DFT results

MS0 predicts that ordered NiTe0.5Se1.5 (C2/m, No. 12) (remark: doubtful: it includes the strain energy of another functional's geometry) has a formation energy of -0.29 eV atom⁻¹. PET-OMat-S (machine-learned potential) predicts that Ta2W3CrN6 (C2/m) has a formation energy of -0.55 eV atom⁻¹. SOGGA11 gives Lu3Sb3TeO12 (P1, No. 1) (remark: doubtful: it includes the strain energy of another functional's geometry) a formation energy of -1.67 eV atom⁻¹. r2SCAN meta-GGA predicts that IrRu3Cu2 (P-3m1, No. 164) (remark: doubtful: it includes the strain energy of another functional's geometry) has a formation energy of 0.14 eV atom⁻¹.